r²SCAN with HSE06 band edges gives vanadium substituting for germanium in GeSi3O8 (No. 154) an unpaired electron count at charge +1 of 0.00, an unpaired electron count at charge 0 of 1 and an unpaired electron count at charge -1 of 2.

DFT (r2SCAN) predicts that the (100) surface of ZrFe4P2 (P42/mnm) (ending in P over Fe) has an electron work function of 4.45 eV.

r²SCAN+rVV10 gives Ta2PtSe2S4 (No. 12) an exfoliation energy of 21.6 meV Å⁻², an E_exfoliation of 73 meV atom⁻¹, a monolayer DOS at E_F of 0.16 per eV per atom, a single-layer band overlap of 0.30 eV and a monolayer WF of 5.41 eV.

r²SCAN with HSE06 band edges predicts that a Li_Zn center in MgZn3Se4 (magnesium zinc selenide) (No. 121) (4d site at (0, 0.5, 0.25), at the chemical potential limit giving the lowest defect formation energy) (remark: further charges may be stable) has a defect formation energy at the valence band maximum (q = +1) of 1.47 eV, a defect formation energy at the valence band maximum (q = 0) of 1.16 eV and a defect formation energy at the valence band maximum (q = -1) of 1.38 eV.

r²SCAN+rVV10 gives the (011) face of strontium trisulfide (SrS3) (No. 41) (top layer S, then 2 S) an electron work function of 4.72 eV.

DFT (r2SCAN) gives the (130) face of BaPbSi2O6 (No. 63) (top layer 2 O (out of Si2O2), then O, 2 Si (out of Si2O2) and Pb, from the bulk band edges) a valence band maximum below the vacuum level of 6.42 eV.

DFT (r2SCAN) gives P_Si–N_O in hafnon (hafnium silicate) a binding energy E_b (N_O[+1] + P_Si[+1] -> (N_O-P_Si)[+2], isolated defects minus complex) of -0.37 eV, a binding energy E_b (N_O[0] + P_Si[+1] -> (N_O-P_Si)[+1], isolated defects minus complex) of 0.27 eV, a binding energy E_b (N_O[-1] + P_Si[+1] -> (N_O-P_Si)[0], isolated defects minus complex) of 1.14 eV and a binding energy E_b (N_O[-1] + P_Si[-1] -> (N_O-P_Si)[-2], isolated defects minus complex) of 0.23 eV.

DFT (r2SCAN) predicts that the (10-1) face of Wadsley–Roth Nb12WO33 (top layer O, then half a plane of Nb, half a plane of O, O (out of 3 O), half a plane of Nb, 2 O (out of 3 O), half a plane of O, half a plane of Nb and O, from the bulk band edges) has an E_vac − E_CBM of 4.18 eV.